Computed values

formula & space group & case & theory & remark & result \\
\hline
Ti$_3$Pd$_4$(101) slab & I4/mmm & film 9.6 angstroms in thickness & rev-vdW-DF2 & doubtful: it includes the strain energy of another functional's geometry & surface energy 2.2 J/m2 \\
L12 AuCu$_3$ & Pm$\bar{3}$m & Sb$_{Cu}$ center, 1 out of 24 & DFT-LDA & - & density of states within about 0.4 eV of the Fermi level 0.292 states/eV per atom \\
Nb$_{10}$Si$_7$ & P$\bar{3}$1m & Ga$_{Si}$ center (6-fold site), 1 out of 14 & r2SCAN+SOC & - & substitution energy 0.8 eV \\
ordered In$_{0.5}$Ga$_{1.5}$NAs & R3m & - & r2SCAN meta-GGA & - & volume 18 Å³/atom \\
TiNbAlN & P$\bar{6}$m2 & Nb$_{Al}^{×}$ center (next to 6 Al and 6 Ti), supercell of 32 atoms & r2SCAN meta-GGA & - & density of states within about 0.4 eV of the Fermi level 0.464 states/eV per atom \\
K2TlInAu4I8 & P222 & - & r2SCAN meta-GGA & - & calculated band gap 2.7 eV \\
Rb3RhH6 & Fm-3m & (110) surface, 6.1 Å film & r2SCAN meta-GGA & - & ionization potential 3.3 eV \\
BeCdSe2 & Pmc21 & - & DFT (PBEsol) & without LO-TO splitting & highest zone-center phonon 519 cm-1 \\
Zr$_3$AlC$_2$ MAX phase & - & Bi$_{Zr}$ center (6-fold site), 1 out of 18 & r2SCAN-L & - & density of states within about 0.4 eV of the Fermi level 0.315 states/eV per atom \\
Y$_3$Ag$_2$In(101) slab & P4/mmm & film 10.3 angstroms in thickness & DFT-LDA & - & work function 3.7 eV \\
Au3Ag4Sn2 & C2/m & neutral Sn-on-Ag antisite (next to 4 Ag, 4 Au and 4 Sn), 36-atom cell & HSE06 hybrid DFT & - & density of states within about 0.4 eV of the Fermi level 0.265 states/eV per atom \\
ordered Ge$_{0.5}$Si$_{6.5}$C & Cm & O$_{i}^{×}$ center, 32-atom host supercell, chemical potentials taken from the elemental phases & MACE-MPA-0 (machine-learned potential) & - & formation energy -3.1 eV \\
CaLaCuTe3 & P21/m & (010) surface, 8.6 Å film & r2SCAN meta-GGA & - & electron affinity 3.2 eV \\
Sc$_2$VAlO$_6$ & R3 & Si$_{Al}$ center, 1 out of 4 & r2SCAN+rVV10 & - & substitution energy 1.7 eV \\
Sb$_6$STe$_8$ & Cm & - & rVV10 & - & formation energy -0.1 eV/atom \\
La$_2$Ni$_3$PtGe$_4$ & C222 & Si$_{Ge}$ center (site 1 of 3), 1 out of 12 & SOGGA & - & density of states within about 0.4 eV of the Fermi level 0.615 states/eV per atom \\
CsKAgSb & P21/m & neutral Sb interstitial, 32-atom cell & r2SCAN meta-GGA & - & net spin moment of the cell 1 μB; largest spin moment on one atom 0.202 μB \\
CuAl$_2$Se$_4$ & P$\bar{4}$2m & P$_{Se}$ center, 1 out of 16 & r2SCAN meta-GGA & - & lattice constant a 5.258 Å; lattice constant c 5.926 Å; mean distance from the doped site to its 3 nearest neighbours 2.350 Å; change in volume per atom 0.034 % \\
La$_3$Co(001) slab & Pnma & film 13.0 angstroms in thickness & DFT (PBEsol) & - & density of states within about 0.2 eV of the Fermi level 1.198 states/eV per atom \\
Cu11In9 & P2/m & Cd substituting for In (site 1 of 5), 1 in 18 & r2SCAN meta-GGA & - & density of states within about 0.4 eV of the Fermi level 0.245 states/eV per atom \\
MgIr2O6 & P42/mnm & (001) surface, 4.6 Å film & r2SCAN meta-GGA & - & density of states within about 0.2 eV of the Fermi level 1.220 states/eV per atom \\
ordered Hf$_{1.5}$Zr$_{0.5}$O & Imma & - & r2SCAN+D3(BJ)-ATM & - & formation energy -1.9 eV/atom \\
MgPbSe$_2$(100) slab & C2/m & film 4.0 angstroms in thickness & MS1 & - & electron affinity 2.5 eV \\
K5CoSeO2 & P4/mmm & - & HSE06 hybrid DFT & doubtful & calculated widest gap near the Fermi level 2.186 eV \\